Computed values

formula; space group; method; result
Cs2RuO3; P-62c; r2SCAN+rVV10; "maximum spin moment within an atomic sphere 0.87 μB; average spin splitting within 1 eV below the valence band maximum 0.000 eV; splitting between spin-up and spin-down bands averaged over the bottom 1 eV of empty states 0.00 eV; energy by which the best altermagnetic configuration is favored over the best non-altermagnetic one 0.1 meV per magnetic atom"
K2HfSeS2; No. 63; r2SCAN+rVV10; "effective mass of electrons along the crystallographic c axis 0.27 m_0; electron effective mass along [100] 1.6 m_0; effective mass of electrons along the crystallographic b axis 5.2 m_0"
K2Cd2O3; No. 14; r2SCAN meta-GGA; "single-crystal elastic constant C11 86.4 GPa; single-crystal elastic constant C12 34.2 GPa; single-crystal elastic constant C13 35.1 GPa; single-crystal elastic constant C22 73.9 GPa; single-crystal elastic constant C23 51.6 GPa; single-crystal elastic constant C33 88.3 GPa"
TaZn; No. 123; r2SCAN meta-GGA; "reflectance at 450 nm 45 %; reflectance at 550 nm 50 %; reflectance at 633 nm 52 %; reflectance at 650 nm 52 %"
Ba2SrZn6; No. 191; r2SCAN meta-GGA; average interband ε₂ between 800 and 2500 nm 31
Sc8As3PS4; R-3m; r2SCAN meta-GGA; "average Sc Bader charge 1.67 e; average As Bader charge -1.76 e; average P Bader charge -1.89 e; average S Bader charge -1.54 e"
Ca2Rh3PtAs4; No. 115; r2SCAN meta-GGA; "Rh 4d PDOS per atom integrated over occupied states 8.4; mean energy of the filled rhodium 4d states measured from the Fermi level -2.93 eV; Pt 5d PDOS per atom integrated over occupied states 8.9; mean energy of the filled platinum 5d states measured from the Fermi level -3.88 eV; As 4s PDOS per atom integrated over occupied states 1.7; mean energy of the filled arsenic 4s states measured from the Fermi level -12.00 eV"
K2LaAcTe4; No. 10; r2SCAN+rVV10; "single-crystal elastic constant C44 19.4 GPa; single-crystal elastic constant C55 19.2 GPa; single-crystal elastic constant C66 19.9 GPa; single-crystal elastic constant C15 -8.0 GPa; single-crystal elastic constant C25 8.0 GPa; single-crystal elastic constant C35 0.0 GPa"